Calculated properties

DD-PBE0 on HSE06 geometries gives a Tc-for-Ga substitution in beta-Ga₂O₃ in C2/m (charge +3, spin 1/2, on the Ga site with 4 O at a mean 1.84 Å, about Cs symmetry, nucleus: Ga with 6 O at 1.91 to 2.20 Å, 3.49 Å from the atom with the most spin, mean of 2 alike) (remark: the isotropic part lacks core polarization) a ⁶⁹Ga isotropic hyperfine coupling of 2.16 MHz and an axial hyperfine coupling constant b of ⁶⁹Ga (with A∥ = a + 2b) of 0.45 MHz.
HSE06 on r²SCAN geometries predicts that an In atom (bonded to 5 O; to 6 O without the defect; 2.98 Å from the defect) at interstitial H (charge -1; as H on metal; nearest metals In at 1.8 Å, In at 1.9 Å, Zn at 2.9 Å, In at 3.0 Å and In at 3.2 Å) in a-In-Zn-O (cation ratio In:Zn = 2:1) (remark: such values missed their lab check, which had only other elements; a learned potential made the glass; usually not the lowest form at this charge) has a ¹¹⁵In nuclear quadrupole coupling constant (C_Q) of -159 MHz.
RPBE on r²SCAN geometries predicts that vacancy-mediated Bi diffusion in cubic ZrC in Fm-3m (at a C lattice site with a paired C vacancy, rich limits bounded by the pure elements or by spontaneously forming vacancies, no competing compounds included) (remark: the same calculation in r2SCAN missed its lab check; diffusion in real samples may be far faster) has an activation energy of diffusion with equilibrium vacancies, Zr-rich of 3.08 eV and an activation energy of diffusion with equilibrium vacancies, C-rich of 3.95 eV.
RPBE on r²SCAN geometries gives the recoil ejection of H from the surface of α-cristobalite SiO2(101) with 4.9 F per nm², then modified (added HF: 4.9 per nm²) (kick along the outward normal to the H atom and not to its ligands, which has 1 H-F bond to the surface or its ligands and lies 1.16 Å below the highest atom, 1.63 nm² cell at 0 K) (remark: not checked against measurements) a frozen-geometry removal energy E<sub>rem</sub> of neutral H of 5.99 eV.